DFT results

Pt2GeTe in P3m1, no. 156 by r²SCAN → mass density 11.24 g/cm^3, cohesive energy per atom 4.68 eV per atom, N(E_F) 0.419 per eV per atom
Sc3Mg2Hf2Al13 in P4/mmm, no. 123 by r²SCAN → mass density 4.22 g/cm^3, E_hull (compound itself excluded from the hull) 35 meV per atom, cohesive energy per atom 4.15 eV per atom, N(E_F) 0.35 per eV per atom
K4O(SO4) in C2, no. 5 by r²SCAN → mass density 2.29 g/cm^3, cohesive energy per atom 3.77 eV per atom
scheelite-type PbWO4 in I41/a by r2SCAN+rVV10 → mass density 8.52 g/cm^3, E_hull (compound itself excluded from the hull) -74 meV per atom, cohesive energy per atom 5.92 eV per atom [lab value: density 8.28 g/cm³ (tetragonal)]
CsPd3Pb2 in P-3m1 by r2SCAN+rVV10 → mass density 9.00 g/cm^3, E_hull (compound itself excluded from the hull) 45 meV per atom, cohesive energy per atom 3.70 eV per atom, N(E_F) 0.33 per eV per atom
Na3VO4 in Pmn21, no. 31 by r²SCAN → mass density 2.61 g/cm^3, E_hull (compound itself excluded from the hull) -82 meV per atom, cohesive energy per atom 4.75 eV per atom [lab value: Na3VO4 (cubic): density 2.722 g/cm³]
LaPdGe in Imm2, no. 44 by r²SCAN → mass density 8.05 g/cm^3, E_hull (compound itself excluded from the hull) 7 meV per atom, cohesive energy per atom 4.98 eV per atom, N(E_F) 0.37 per eV per atom
RaBaO2 in Pmmn, no. 59 by r²SCAN → mass density 7.33 g/cm^3, E_hull (compound itself excluded from the hull) 4 meV per atom, cohesive energy per atom 4.93 eV per atom
Li2SrO2 in Pnma, no. 62 by r²SCAN → mass density 4.02 g/cm^3, E_hull (compound itself excluded from the hull) 84 meV per atom, cohesive energy per atom 4.42 eV per atom
LaRh in Cmcm, no. 63 by GGA-PBE → mass density 8.39 g/cm^3, E_hull (compound itself excluded from the hull) -35 meV per atom, cohesive energy per atom 5.69 eV per atom, N(E_F) 0.39 per eV per atom
CuCoO2 delafossite by r²SCAN → mass density 6.56 g/cm^3, E_hull (compound itself excluded from the hull) -61 meV per atom, cohesive energy per atom 4.69 eV per atom
CsLaRh4Ge4 in P4/mmm, no. 123 by r²SCAN → mass density 7.34 g/cm^3, E_hull (compound itself excluded from the hull) 23 meV per atom, cohesive energy per atom 4.90 eV per atom, N(E_F) 0.48 per eV per atom